Simulation summary

When ordered W$_{0.5}$Mo$_{0.5}$O$_3$ (space group Pmn2$_1$, #31) is calculated with r2SCAN+rVV10, the net moment is 0.00 μB/atom.
When PbOs$_2$Th$_2$ (space group Cmmm, #65) is calculated with r2SCAN, the net moment is 0.00 μB/atom.
When NbAg$_3$Te$_4$ (space group P$\bar{4}$3m, #215) is calculated with r2SCAN+rVV10, the density is 6.05 g/cm³, the energy above competing phases is 9 meV/atom and the cohesive energy is 3.54 eV/atom.
We ran PBE on the (20$\bar{2}$1) GaMgY surface (space group P$\bar{6}$2m, #189) and found that its surface energy is 1.16 J/m2.
When CdThTeO6 (space group P312) is calculated with r2SCAN+rVV10, the mean electron mass is 0.62 m_e.
We ran r2SCAN on SnCuSc (space group P6$_3$mc, #186) and found that its density is 6.59 g/cm³, its energy above competing phases is 18 meV/atom, its cohesive energy is 4.32 eV/atom and its states at Fermi level is 0.15 per eV per atom.
We ran PBE on the Au(100)/MgO/NiO/MgO heterostructure under 2% compressive strain and found that its work function is 3.49 eV, its ordering energy is 194 meV, its film's stress is -6.58 N/m and its work of separation is 0.476 J/m².
When ZrSiTe (space group P4/nmm, #129) is calculated with r2SCAN+D4, the density is 6.05 g/cm³, the energy above competing phases is -41 meV/atom and the states at Fermi level is 0.22 per eV per atom. Experimentally, it has a density of 6.309 g/cm³ (tetragonal, X-ray density from lattice parameters).
When AlZrOs$_2$ (space group Fm$\bar{3}$m, #225) is calculated with r2SCAN, the energy of formation is -0.49 eV/atom.
We ran r2SCAN+rVV10 on VAlO$_4$ (space group R$\bar{3}$, #148) and found that its density is 3.35 g/cm³, its energy above competing phases is 110 meV/atom and its cohesive energy is 6.13 eV/atom.
When NdCuAl3 (space group I4mm) is calculated with r2SCAN, the energy of formation is -0.52 eV/atom.
We ran G₀W₀@r2SCAN, before the exciton on Bi$_2$CsF$_7$ (space group Pmmn, #59) and found that its calculated band gap by G0W0, before the exciton is 6.90 eV.
We ran r2SCAN on CuCrS2 (space group R3m) and found that its density is 4.57 g/cm³, its energy above competing phases is 10 meV/atom and its cohesive energy is 4.09 eV/atom.
When In$_2$Pt$_3$ (space group R$\bar{3}$m, #166) is calculated with r2SCAN, the net moment is 0.00 μB/atom.
When Ga3AlO6 (space group Cm) is calculated with r2SCAN, the binding energy of a hydrogen-like donor is 48.87 meV, the orbital radius of a hydrogen-like donor is 14.3 Å and the static permittivity that screens a point charge is 10.3.
We ran HSE06 on LiSbO$_3$ (space group Pnna, #52) and found that its calculated least direct gap is 4.24 eV.